Calculated properties

crystal; space group; case; method; remark; result
TaB; Cmcm; (100) top surface, current along [001], single crystal with fully diffuse surfaces; r2SCAN + a Boltzmann size-effect model; "not checked against measurements; its bulk resistivity comes from a calculation that missed its lab check"; "ρ_film (5 nm, 295 K) 20.8 uOhm cm; ρ_film (10 nm, 295 K) 14.7 uOhm cm; ρ_film (20 nm, 295 K) 11.2 uOhm cm"
cleavage of the Si–O bond in the Hf silicate model cluster Si(OH)3-OHf(OH)3 by aqueous OH⁻; -; 3 additional explicit H₂O, etchant at 1 mol L⁻¹, alternative pathway (associative) rather than the lowest found; PBE0-D3(BJ)/SMD//B3LYP-D4; "this method missed its lab check; the metal has fewer neighbors than in many solids, so may react far more easily than its film; the metal may hold too few waters; forms with a further bridge, which can be much lower, were left out"; Gibbs energy of activation at 25 °C taken as the largest increase from the reactants or any preceding minimum 80.5 kJ mol⁻¹
α-cristobalite SiO2(101) at a single-silanol coverage of 4.9 groups/nm²; -; "etch step (*O)2(*S)SiF + HCl(g) → (*O)2SiClF + *SH (HCl breaking the Si-S back bond; S in place of one of the site's O neighbours), simulation box with 1.63 nm² in-plane area"; r2SCAN+rVV10; -; "zero-point vibrational energy (ZPVE) correction to the barrier height from the adsorbed state 0.00 eV; zero-point energy difference, transition state minus isolated reactants 0.03 eV; ΔZPE_ads (before reaction) 0.03 eV; zero-point term in the energy of reaction, referenced to the separated reactants 0.08 eV"
amorphous HfO2 film surface with an areal OH density of 6.7/nm²; -; "(cyclopentadienyl)tris(dimethylamido)hafnium adsorbed on a full inhibitor layer of butylamine (bound by BuNH2 + OH* → C4H10N* + H2O; 4.2 per nm²), 1.19 nm² of surface per supercell"; r2SCAN+rVV10; "not checked against measurements; one patch of a glass that a learned potential made"; molecular ΔE_ads (negative for binding) -0.84 eV
H/Si(001)-(2×1) surface subjected to −3.0% in-plane biaxial strain; -; neutral Sn atom on Si's site, simulation box cross-sectional area: 2.22 nm2; RPBE//r2SCAN+rVV10; r2SCAN+rVV10 missed its lab check; "segregation energy from the ninth atomic layer to the top atomic layer (negative if favourable) -0.30 eV; segregation energy from the ninth atomic layer to the second atomic layer (negative if favourable) -0.18 eV; segregation energy from the ninth atomic layer to the third atomic layer (between the dimer rows) (negative if favourable) -0.23 eV; segregation energy from the ninth atomic layer to the third atomic layer (under a dimer row) (negative if favourable) 0.00 eV; segregation energy from the ninth atomic layer to the fourth atomic layer (between the dimer rows) (negative if favourable) -0.22 eV; segregation energy from the ninth atomic layer to the fourth atomic layer (under a dimer row) (negative if favourable) 0.12 eV"
OSG (SiCOH) with one methyl group per three Si atoms (modeled as Si30C10O55H30); -; reaction Si-O + H2O → Si-OH + H-O of one molecule with one Si-O bond, a single typical 1.6 Å bond between the attacked Si (bound to 4 O) and the leaving O (bound to 2 Si, bond angle 145°); PBE0-D3(BJ) on r2SCAN+rVV10 geometries; the glass is a bond-switching model; "computed Γ-point band gap of the cell before the molecule is introduced 7.95 eV; computed cell bandgap at the Γ point with the molecule adjacent, prior to reaction 7.70 eV; computed zone-centre energy gap of the cell at the reaction's saddle point 7.73 eV; computed Γ-point band gap of the product supercell 7.72 eV"
reaction Ir(C2H4)2Cp(g) + 5/2 CH3CH(CH3)OH(g) → Ir(s) + 5/2 CH3C(CH3)O(g) + 9/2 C2H4(g); -; -; RPBE//rev-vdW-DF2; this method missed its lab check, putting depositions too far uphill; "reaction energy (electronic) 0.70 eV; ΔG_rxn (200 °C, each gas at 1 bar) -2.62 eV; ΔG_rxn (300 °C, each gas at 1 bar) -3.23 eV; ΔG_rxn (400 °C, each gas at 1 bar) -3.84 eV"
OH-passivated 4H-SiC(0001) (one Si–OH bond per topmost Si); -; reaction Mo(CO)6 → Mo(CO)5* + CO, 0.98 nm² slab cell, gas phase at 10 Pa; transition-state theory on r2SCAN+rVV10; "this method missed its lab check on sticking probabilities; on the hexagonally stacked one of this polytype's two terraces"; "activation energy of the reaction from the adsorbed state, from the local Arrhenius slope at 250 °C 1.48 eV; log10 of the forward prefactor in s⁻¹ at 250 °C, with the adsorbed state as the initial state 13.3; log10 of the forward rate constant from the adsorbed state (s⁻¹) at 250 °C -0.9; log10 of the backward rate constant (s⁻¹) at 250 °C 6.6; log10 of the probability of reaction per gas-surface collision at 250 °C -14.7"
HfO2 in the tetragonal P42/nmc structure with Ca replacing 3.12% of the cations, charge-balanced by vacancies on 1.56% of the O sites; -; lattice-matched to the polar phase's (001) plane under -2% biaxial strain, own minimum-energy orientation, cation disorder from a single Hf31CaO63 SQS; LDA; not checked against measurements; average ion-clamped dielectric constant ε∞ 5.18
neutral Ne atom interacting with a neutral Sc atom in vacuum; -; lowest electronic state found, head-on collision, vs. center-of-mass energy; scalar-relativistic LDA; not checked against measurements; "distance of closest approach at 1 eV 1.807 Å; distance of closest approach at 3 eV 1.590 Å; distance of closest approach at 10 eV 1.346 Å; distance of closest approach at 30 eV 1.102 Å; distance of closest approach at 100 eV 0.805 Å; distance of closest approach at 300 eV 0.588 Å"
gas-phase dissociation SiH2Et → SiHEt + H; -; -; CCSD(T)//ωB97X-D3(BJ); not checked against measurements; bond dissociation energy at 0 K 2.90 eV
clean (2 × 1) Si(001) surface; -; band of the scissor of NH2 bonded to Si (one mode per cell) at the reacting site after the step NH3(g) → NH2* + H* (at the two atoms of one dimer (bare Si and bare Si)), computational cell 2.4 nm² in area; PBEsol; the product may have lower forms; harmonic normal-mode frequency 1486 cm^-1
rutile GeO2; -; Zn interstitial (Zn_i); DD-RSH-CAM; -; "Zn–O nearest-neighbour bond length for charge +2 1.84 Å; Zn–O nearest-neighbour bond length for charge +1 1.83 Å"
yttrium replacing aluminum paired with oxygen replacing nitrogen at the 180-degree domain wall on (10-10) in wurtzite AlN; -; IDB* zigzag boundary, defect charge q = +1, at (0.333, 0.667, 0) and (-0.333, 0.333, 0) in units of the non-polar parent's lattice vectors, sheet density of one defect per 93 Å², wall translated with a flat profile; LDA on r2SCAN+rVV10 geometries; "not checked against measurements; uncorrected for its images' field, which can attract the wall"; "largest overall uphill energy for the domain wall to get past the defect, easier of the two directions 3.193 eV; Ea for domain-wall motion past the defect (overall, hard direction) 3.225 eV"
splitting of a free IrOCl molecule into neutral IrO and Cl fragments; -; -; B2GP-PLYP-D3(BJ)//ωB97X-D3(BJ); "not checked against measurements; a ground state's spin is unsure"; bond dissociation energy at 0 K 4.26 eV
the reaction HCN* → CN* + H* on Si-terminated CoSi2(111); -; -; rev-vdW-DF2; -; "carbon-hydrogen distance in the activated complex (bond being broken) 1.62 Å; magnitude of the imaginary frequency at the transition state in the rigid-slab approximation 1007 cm^-1; q_ads(TS), net Bader charge -1.71 e; zero-point energy correction to the forward activation energy -0.16 eV"
(10-14) facet of MgCl2; -; reaction Mg(THF)2* + 2 Cl* → Mg vacancy + MgCl2(THF)2(g) at a top Mg atom (originally bonded to 5 Cl), periodic surface cell, 1.56 nm² in area; HSE06-D3(BJ)//r2SCAN+rVV10; "not checked against measurements; a state may be metastable"; desorption energy of the etching product 2.56 eV
surface reaction SiH4_ad → SiH3_ad + H_ad on Si-terminated MoSi2(112) (tetragonal phase) in the presence of 7.3 coadsorbed O per nm²; -; slab area 1.24 × 10⁻¹⁴ cm² per cell; harmonic transition-state theory on r2SCAN+rVV10//rev-vdW-DF2; "the same calculation in rev-vdW-DF2 missed its lab check on clean surfaces' barriers; the surface itself rearranges; the layer rearranges into a lower form than its reference; the layer has a lower arrangement that the search missed; counts from the reactant's rearranged layer; may include a further rebuilding of the surface"; "log₁₀ of the forward rate constant kf (s⁻¹) at 200 °C 3.5; log₁₀ of the forward rate constant kf (s⁻¹) at 300 °C 4.9; log₁₀ of the forward rate constant kf (s⁻¹) at 400 °C 5.9; log10 kb (s⁻¹ per site, unit coverages) at 300 °C -6.2"
Mo(110)-(2×1) with 0.5 ML of O in threefold hollow sites; -; "surface Mo atom (bonded to 2 O, H and 10 Mo; 1.1 Å below the adsorbate-free surface's top heavy atom) beside reacted HBr (split into Br (on Mo) and H (on Mo)), at a coverage of 0.89/nm²"; PBEsol ΔSCF on r2SCAN+rVV10 geometries; other products may be lower; "Mo 3d5/2 core-electron binding energy (CEBE) from EF on a scale anchored to one measured line 228.27 eV; Mo 3d5/2 CLS relative to the substrate component 0.37 eV"
antimonselite (Sb2Se3); -; B on the Sb site (B_Sb), substitutional on Wyckoff letter c (multiplicity 4), selenium coordination number 6, mean neighbour distance 2.95 Å; r2SCAN+rVV10 with HSE06 band edges; "a further charge may be stable; a charge may not be stable; a lower state may be missing"; lowest thermodynamically stable charge state -2 e
gas-phase reaction HfF3(OH) → HfF3 + OH; -; -; CCSD(T)//PBE0-D3(BJ); not checked against measurements; DH_298 (bond dissociation enthalpy) 563.0 kJ mol⁻¹
gas-phase ion-pair production with cation rearrangement (e⁻ + PbOCl2 → PbOCl⁺ + Cl⁻ + e⁻); -; -; ωB97M-V//ωB97X-D3(BJ); not checked against measurements; 0 K thermochemical threshold energy 6.30 eV
InGaZnO4 in the amorphous state; -; "Ga atom (bonded to 4 O; 3.45 Å from the defect) at an O vacancy (charge 0; the missing O was bonded to 1 In, 1 Ga and 1 Zn; nearest metals Ga at 1.8 Å, In at 2.1 Å, Zn at 2.4 Å, Ga at 2.8 Å and Ga at 3.2 Å)"; LAK on r2SCAN geometries; "such values missed their lab check; a learned potential made the glass; it may ionize in a larger cell"; ⁷¹Ga quadrupole coupling C_Q (eQV_zz/h) 17.7 MHz
DMAC (AlMe2Cl) on bare Ag(111); -; molecular adsorption, coverage 0.87 nm⁻²; r2SCAN+rVV10; -; "deformation energy of the substrate 0.01 eV; adsorbate strain energy (distortion/interaction analysis) 0.49 eV; interaction energy (E_int) of the distorted fragments, adsorbate and surface -1.54 eV; adsorption energy contribution from nonlocal vdW correlation -0.46 eV"
an isolated pair of neutral Ni and Ge atoms; -; lowest electronic state found, head-on collision, by centre-of-mass energy; scalar-relativistic LDA; not checked against measurements; "distance of closest approach at 1 eV 1.550 Å; distance of closest approach at 3 eV 1.498 Å; distance of closest approach at 10 eV 1.377 Å; distance of closest approach at 30 eV 1.207 Å; distance of closest approach at 100 eV 0.986 Å; distance of closest approach at 300 eV 0.776 Å"
dissociative electron attachment to gas-phase CFCl2Br yielding Cl⁻ and CFClBr; -; -; PBE0-D3(BJ)//ωB97X-D3(BJ); not checked against measurements; 0 K thermochemical threshold energy -0.43 eV
F_i defect in amorphous In-Ga-Zn oxide, cation ratio In:Ga:Zn = 2:1:3; -; site of a twofold-coordinated fluoride anion at charge -1, F–Ga distances of 1.89 and 2.12 Å, Fermi energy at the conduction band edge, with respect to ½F2; HSE06; "a learned potential made the glass; not checked against measurements; one site in one model"; energy of formation for charge state -1 -2.95 eV
reaction cyclo[CH(SiCl2)CHCHCHCH]* → (Cp)* + SiCl2* on Ni/Si-terminated NiSi(010) (axes b < a < c); -; -; RPBE//rev-vdW-DF2; not checked against measurements; ΔE of reaction with adsorbates at infinite separation -0.34 eV
ZrO2:Sn (polar orthorhombic, Pca2_1) with Sn on 6.25% of cation sites and 1.56% of O sites vacant, the vacancies uncompensated; -; no applied stress, one quasirandom Zr30Sn2O63 supercell, single-domain homogeneous reversal by way of the T phase (P4_2/nmc); HSE06 on r2SCAN+rVV10 geometries; not checked against measurements; ferroelectric switching barrier 37.0 meV per formula unit
Ge; -; defect pair of a substitutional C atom and a H interstitial (C_Ge–H_i), overall spin moment 1 μB when the defect charge is 0, 0 μB when it is -1, metastable arrangement when it is 0; HSE06; "it has rearranged away from the named sites; such energies were too low in their lab check"; "vertical luminescence energy for conduction-band electron capture, initial defect charge 0 0.34 eV; vertical hole photoionization energy of the defect in charge state 0 0.45 eV"
V_O+2H complex in a-InGaZnO (In:Ga:Zn = 1:1:2); -; EF at the CBM, chemical potentials referenced to ½O2 and ½H2; HISS; "a learned potential made the glass; not checked against measurements"; "site-to-site standard deviation of the formation energy in charge state +2 0.23 eV; site-to-site standard deviation of the formation energy in charge state 0 0.37 eV"
amorphous ZrO2 capacitor with TiN(001) electrodes; -; "O atom (bonded to 3 Zr at 2.06 to 2.11 Å; 4.2 Å into the amorphous ZrO2 from the electrode's outer plane) in a stack"; LAK ΔSCF on r2SCAN geometries; "atoms' shifts narrowly missed their lab check; one small model of the interface; the stack has a lower, rebuilt form; the oxide's binding energies are probably too high"; BE(O 1s) from the Fermi level after calibration against a single measured line 531.17 eV